Simulation summary

[PBEsol+DMFT] RhCo2Ni (No. 156): largest lasting moment of a d shell in the paramagnet = 0.860 μB, largest instantaneous moment of a d shell = 1.659 μB, mass enhancement of the quasiparticles = 2.136
[BEEF-vdW] Y2RuNiGa4 (No. 38), lanthanum dopant on an yttrium site (next to 10 Ga and 3 Ni), substitution level 1/8: density of states within about 0.4 eV of the Fermi level = 0.620 states/eV per atom
[HSE06] Ga2Si2O7 (C2/m), (110) surface, 9.7 Å film: surface energy = 0.48 J/m²
[HSE06] SrHfPt(100) (No. 129), d_slab = 11.7 Å: density of states within about 0.2 eV of the Fermi level = 0.785 states/eV per atom
[PET-OMat-S (machine-learned potential)] Ba4AgIn (No. 123): lowest optical phonon at the zone centre (negative if imaginary) = 17.92 cm⁻¹
[PET-OMAD-S (machine-learned potential)] ordered Na0.5Li0.5BC (No. 25): elastic Debye temperature = 968.5 K
[HSE06] CdNiF4 (Cmmm), (010) surface, 10.4 Å film: electron affinity = 4.43 eV
[r2SCAN] Co4InSe8 (No. 216), tin dopant on an indium site, substitution level 1/4: density of states within about 0.4 eV of the Fermi level = 0.522 states/eV per atom
[r2SCAN+D3(BJ)] ordered Ga0.125Al0.875P (No. 156), neutral aluminum antisite on the gallium site, 64-atom supercell, elemental reference states: defect formation energy = -0.43 eV
[PBEsol+DMFT] IrCo3Ag3Cu (No. 115): largest lasting moment of a d shell in the paramagnet = 1.733 μB, largest instantaneous moment of a d shell = 1.910 μB
[PBEsol] MgAu3Zn4(010) (No. 12), d_slab = 7.3 Å (remark: doubtful): density of states within about 0.2 eV of the Fermi level = 0.324 states/eV per atom
[HSE06] VTc(110) (No. 221), d_slab = 10.6 Å: calculated band gap = 0.00 eV
[LDA+SOC] iron monoboride (No. 63): net moment = 0.50 μB per atom [experiment: FeB (FeB type, Pnma): saturation moment per atom 0.56 μB (bulk magnetic measurements)]
[PBEsol] Y4ZnAl, slab model of the (101) surface, thickness of about 10 Å, with substitution of the outermost Y by Sc: density of states within about 0.2 eV of the Fermi level = 1.302 states/eV per atom
[PBEsol] VWBC (No. 6): volume = 9.2 Å³ per atom
[AM05] germanium dioxide(001) (No. 12), d_slab = 19.6 Å: ionization potential = 8.11 eV
[HSE06] V2MoAl (No. 131), tantalum dopant on a molybdenum site, substitution level 1/8 (remark: doubtful: the cell isn't fully relaxed): density of states within about 0.4 eV of the Fermi level = 0.684 states/eV per atom
[r2SCAN] Zn4SnPbTe8 (No. 38): density = 5.851 g/cm³, mean distance to the nearest neighbour = 2.680 Å, lattice constant a = 8.612 Å, lattice constant b = 8.601 Å, lattice constant c = 12.32 Å, mean distance from Pb to its 4 nearest neighbours = 2.905 Å
[r2SCAN+rVV10] ordered Sn0.5Ge0.5Se (No. 14): mean distance from Se to its 3 nearest neighbours = 2.666 Å
[r2SCAN+D3(BJ)-ATM] Mg5Pt20Zn13Sn2 (C2/m), middle pair (remark: doubtful): interaction energy of the pair (negative for attraction) = -0.009 eV
[r2SCAN] orthorhombic magnesium silicon nitride, cobalt dopant on a silicon site, substitution level 1/8: net spin moment of the cell = 5 μB, largest spin moment on one atom = 2.924 μB
[r2SCAN] YRu4P2(001) (No. 136), d_slab = 7.5 Å: surface energy = 2.33 J/m²
[LDA] HfZr2S6, tantalum dopant on a hafnium site in a sheet, substitution level 1/4: calculated widest gap near the Fermi level = 0.858 eV, calculated gap between filled and empty levels = 0.000 eV
[PBEsol] Ba2PrSbO6 (R-3): largest spin moment on one atom = 1.772 μB
[r2SCAN] HgGa2Po4 (I-4), Zn substituting for Ga (site 1 of 2), 1 in 10: calculated gap between filled and empty levels = 0.000 eV
[r2SCAN] Ta2NbW6Al3 (No. 71): transverse speed of sound in a polycrystal = 1.828 km/s, elastic Debye temperature = 244.4 K
[HSE06] BaAu3Ge (No. 12), silver dopant on a gold site (4-fold site), substitution level 1/18: substitution energy = 0.24 eV
[r2SCAN+rVV10] La3Sc3As2S (No. 8): density of states within about 0.4 eV of the Fermi level = 0.994 states/eV per atom
[r2SCAN] Ti4VPd3(110) (No. 123), d_slab = 8.1 Å: work function = 4.20 eV
[r2SCAN+SOC] YIrBi(10-10) (No. 189), d_slab = 6.6 Å (remark: doubtful: it includes the strain energy of another functional's geometry): surface energy = 1.06 J/m²
[HSE06] cubic Laves phase TiCr2, tantalum dopant on a titanium site, substitution level 1/8: density of states within about 0.4 eV of the Fermi level = 0.377 states/eV per atom
[r2SCAN] In2Ga2P3As (P3m1): lattice constant a = 4.038 Å, lattice constant c = 26.74 Å